Computed values

Compound	Space group	Case	Theory	Remark	Result
amorphous InGaZnO4 of low density (4.75 g/cm³)	-	O atom (bonded to 1 In, 1 Ga and 1 Zn at 1.90 to 2.12 Å), defect-free, quenched sample 5	HSE06 on r2SCAN geometries	such values missed their lab check; a learned potential made the glass	¹⁷O quadrupolar coupling constant C_Q 5.89 MHz
cubic W	Im$\bar{3}$m	La$_{\mathrm{W}}$ defect	r²SCAN	-	relaxation volume in a 216-site supercell 7.7 Å^3; minimum interatomic distance between the defect atom and W 2.79 Å; Bader charge of the La defect atom 0.41 e
polar Pca2₁ phase of Hf$_{0.5}$Zr$_{0.5}$O$_{2}$ with 3.12 cat.% Sr and compensating vacancies on 1.56% of O sites	-	single-domain (111) epitaxial film at 0% in-plane biaxial strain, single Zr$_{16}$Hf$_{15}$SrO$_{63}$ SQS, 1 ∥ long axis, 3 ∥ polarization defined relative to the fluorite phase	LDA	not checked against measurements	stiffness tensor element c$_{11}$ 395 GPa; stiffness tensor element c$_{22}$ 381 GPa; stiffness tensor element c$_{33}$ 372 GPa; stiffness tensor element c$_{23}$ 129 GPa; stiffness tensor element c$_{13}$ 130 GPa; stiffness tensor element c$_{12}$ 161 GPa
ZnMe2 adsorbed on hydroxylated bixbyite In2O3(111), with 3.4 bridging OH per nm²	-	molecular adsorbate, areal density 0.56 nm⁻²	rev-vdW-DF2//r2SCAN+rVV10	not checked against measurements; at best metastable, as a reacted form is lower in r2SCAN+rVV10	adsorption energy (negative if bound) -0.70 eV
a-InGaO (In:Ga = 3:1)	-	In atom (bonded to 5 O and 1 H; to 6 O without the defect; 2.05 Å from the defect) at an O vacancy holding one H (charge -1; as H on metal; the missing O was bonded to 3 In and 1 Ga; nearest metals In at 2.1 Å, Ga at 2.2 Å, In at 2.5 Å, In at 2.7 Å and In at 3.7 Å)	r²SCAN	not checked against measurements; a learned potential made the glass; it may ionize in a larger cell; metals trap two of the electrons, and in HSE06 such forms are almost never as stable as charge +1; without the cell's charged background, about 0.2 eV higher per unit of positive charge; with the core hole its sign may differ	initial-state In 1s core-level shift (CLS) from the mean In binding energy in the defect-free film 0.49 eV; defect-induced initial-state shift in the In 1s binding energy of the same atom 0.09 eV
the reaction RhH(CO)* → RhH* + CO* on Rh(111)	-	-	RPBE//rev-vdW-DF2	this method puts whole depositions too far uphill	energy change of the surface reaction, each species adsorbed on its own -0.01 eV
clean (110) surface of molybdenum	-	reaction Ru(tmm)(CO)3 → C7H5O3Ru* + H* (by C-H scission; Ru(tmm)(CO)3 = tricarbonyl(trimethylenemethane)ruthenium) at a full inhibitor layer of acetylacetone (enol) (bound by Hacac → C5H7O2* + ½ H2; 3.3 per nm²), slab cell with a surface area of 1.54 nm²	rev-vdW-DF2//r2SCAN+rVV10	not checked against measurements	transition-state energy relative to the separated reactants 2.74 eV; reaction barrier from the adsorbed state 3.18 eV; ΔE‡ shift of the TS level by the inhibitor (inhibited − uninhibited, best site on each) 7.34 eV; reaction energy to the adsorbed products, relative to the separated reactants 1.91 eV
reaction Ru(Me-amd)(CO)2* → Ru(CO)2* + Me-amd* on Ru(0001)	-	Me-amd: N,N'-dimethylacetamidinate	RPBE//rev-vdW-DF2	DFT didn't follow the whole path	activation energy (E$_{a}$) relative to the adsorbed reactant state 0.83 eV
a-InZnO (In:Zn = 2:1)	-	O atom (bonded to 1 In and 3 Zn; 3.34 Å from the defect) at an O vacancy holding one H (charge -1; as H on metal; the missing O was bonded to 3 In and 1 Zn; nearest metals Zn at 1.8 Å, In at 1.8 Å, In at 2.2 Å, Zn at 2.9 Å and In at 3.2 Å)	LAK on r2SCAN geometries	such values missed their lab check; a learned potential made the glass; it may ionize in a larger cell; metals trap two of the electrons, and in HSE06 such forms are almost never as stable as charge +1	¹⁷O quadrupolar coupling constant C_Q 1.33 MHz
the gas-phase reaction SiH2(OH2) → SiH2 + H2O	-	-	a collision-limit estimate on ωB97M(2)//PBE0-D3(BJ)	not checked against measurements	common logarithm of an upper bound on the high-pressure-limit rate constant in s⁻¹ at 200 °C 9.7; common logarithm of an upper bound on the high-pressure-limit rate constant in s⁻¹ at 300 °C 10.8; common logarithm of an upper bound on the high-pressure-limit rate constant in s⁻¹ at 400 °C 11.5
the gas-phase reaction WCl6 + H2 → WHCl5 + HCl	-	-	ωB97M(2)//PBE0-D3(BJ)	not checked against measurements	enthalpy of activation, ΔH‡, at T = 298 K for a single step, with separated reactants as the zero of enthalpy 123.7 kJ mol⁻¹
cubic Au	Fm$\bar{3}$m	Si$_{\mathrm{Au}}$ defect	RPBE	the same calculation in PBEsol missed its lab check	principal value of the isotropic elastic dipole tensor, P (positive = expansive) -2.0 eV
3C-SiC (F-43m) with As on 1.56% of the C sites (7.6×10²⁰ cm⁻³)	-	periodic array of neutral dopants, at the undoped r2SCAN lattice, no spin-orbit coupling	LAK on r2SCAN geometries	the same calculation in HSE06 missed its lab check	calculated energy gap change due to doping, between the band edges of host character -0.118 eV
cubic NiAl	Pm$\bar{3}$m	Cu diffusion by exchange with a vacancy, replacing nickel, with a nickel-site vacancy as its partner	PBEsol on r2SCAN geometries	not checked against measurements; an upper bound; activation energies built on it missed their lab check	migration barrier in all three dimensions 2.69 eV; energy of the highest solute–vacancy exchange transition state above the lowest-energy solute–vacancy pair 1.88 eV
adsorbed SiF$_{2}$I$_{2}$ on Si-terminated tetragonal MoSi$_{2}$(112)	-	-	rev-vdW-DF2	this method missed its lab check	adsorption energy E$_{ads}$ (negative = bound) -0.55 eV; formation energy ΔE$_{f}$ with respect to gaseous HF, SiH$_{4}$, HI and H$_{2}$ -4.31 eV
dissociation of gaseous C$_{2}$HF$_{5}$ into CF$_{3}$ and CHF$_{2}$	-	parent molecule: pentafluoroethane	r2SCAN-D4//ωB97X-D3(BJ)	not checked against measurements	energy required to break the bond at T = 0 K 3.72 eV
amorphous In-Ga-Zn oxide (In:Ga:Zn = 3:1:1)	-	O atom (neighbours Zn at 1.95 Å (which has 4 O), In at 2.11 Å (5 O), In at 2.15 Å (6 O), In at 2.20 Å (6 O); 2.27 Å from the defect) at an O vacancy holding one H (charge +1; as H on metal; the missing O was bonded to 1 In and 3 Zn; nearest metals Zn at 2.0 Å, Zn at 2.1 Å, Zn at 2.4 Å, In at 2.5 Å and In at 3.0 Å)	HSE06 on r2SCAN geometries	such values missed their lab check; a learned potential made the glass; the sign means little, as η is near 1	¹⁷O quadrupolar coupling constant C_Q 1.95 MHz; quadrupolar asymmetry 0.87
cubic Cu	Fm$\bar{3}$m	Si_Cu–F_Cu defect pair, 108-site supercell, 3.08 Å apart, on lattice sites 2.53 Å apart, sharing no host neighbours	RPBE on rescaled r2SCAN geometries	the same calculation in r2SCAN missed its lab check on indium's pairs in Cu and Ag	E$_{bind}$ (> 0 attractive, < 0 repulsive) 0.099 eV
TiN(111)/m-HfO$_{2}$(001)/TiN(111) stack with an interstitial O	-	in the electrode, 3.5 Å from interface 1, 6.3×10¹³ cm⁻²	HSE06	one site in one model; the defect moves or rebonds away from this site; only metastable here; only its sign was checked against measurements	ΔΦ$_{B}$,n (> 0 when the effective work function increases) 0.01 eV
hydrogenated amorphous silicon carbonitride (a-SiCN:H, 39 at.% H, Si$_{36}$N$_{22}$C$_{28}$H$_{54}$ cell)	-	one triplet O2 molecule	rev-vdW-DF2 on r2SCAN+rVV10 geometries	not checked against measurements; the glass is a bond-switching model; the search can miss sites where the gas takes an electron or reacts	binding energy at the deepest site in the host (free gas as zero, negative if bound, median across 5 cells) -0.25 eV
wurtzite Ga0.75Sc0.25N with B on 16.7% of the cation sites	-	stress-free, one quasi-random Ga28Sc12B8N48 cell, single domain	r2SCAN+rVV10	-	clamped-ion contribution to the piezoelectric constant e33 -0.86 C/m²; internal-relaxation part of the piezoelectric stress coefficient e33 2.36 C/m²; elastic constant C33 without internal-strain relaxation 406 GPa
gas-phase dissociative electron attachment e⁻ + Co(NH2)(chd) → Co(NH2)⁻ + chd	-	chd: 1,3-cyclohexadiene	B2GP-PLYP-D3(BJ)//ωB97X-D3(BJ)	not checked against measurements; a ground state's spin is unsure; spin-contaminated	thermochemical threshold E$_{th}$(0 K) 0.75 eV
amorphous InGaZnO_x (In/Ga/Zn molar ratio 1/1/2)	-	In atom (bonded to 5 O at 2.03 to 2.22 Å), defect-free quenched configuration #3	r²SCAN	such values missed their lab check, which had only other elements; a learned potential made the glass	indium-115 quadrupolar coupling C_Q 349 MHz; quadrupolar asymmetry 0.67
clean TiN (100) facet	-	bis(tert-butylimido)bis(dimethylamido)molybdenum adsorbed on a full inhibitor layer of acetylacetone (enol) (bound by Hacac → C5H7O2* + ½ H2; 3.4 per nm²), slab cell with a surface area of 1.78 nm²	r2SCAN+rVV10	its electronic state is in doubt	shortest H···H distance between the molecule and an inhibitor 2.22 Å; vertical distance of the precursor's Mo above the undisturbed layer's highest heavy atom 4.0 Å; total Bader charge of the adsorbed molecule 0.01 e